When adsorbed CH3C(C)CH3 on W(110) is calculated with rev-vdW-DF2, the shortest bond from adsorbate C to surface W is 2.11 Å and the longest C-C bond length within the adsorbate is 1.52 Å.